* 4H-SiC, Nb at the Si position, neutral defect with 1 unpaired electron, at the Si k site of the 4H polytype, orientationally averaged: r2SCAN + T-matrix and Boltzmann transport (remark: this method missed its lab check; leaves out scattering by the defect's spin or reorientation; rough, as its electronic state depends on the k-points; the force constants are rough) threshold defect concentration (lowering the lattice thermal conductivity at 300 K by 10%) 1.5e+18 cm⁻³, threshold defect concentration (lowering the lattice thermal conductivity at 300 K by 50%) 3.9e+19 cm⁻³
* α-GaN, Cr at the Ga position, neutral defect with 3 unpaired electrons, directionally averaged: PBEsol (partly with r2SCAN force constants) + T-matrix and Boltzmann transport (remark: the same calculation in r2SCAN missed its lab check; leaves out scattering by the defect's spin or reorientation; from a small supercell, whose images affect the defect strongly; the force constants are rough; sensitive to a small gap between the defect's levels) threshold defect concentration (lowering the lattice thermal conductivity at 300 K by 10%) 4.8e+18 cm⁻³, threshold defect concentration (lowering the lattice thermal conductivity at 300 K by 50%) 7.9e+19 cm⁻³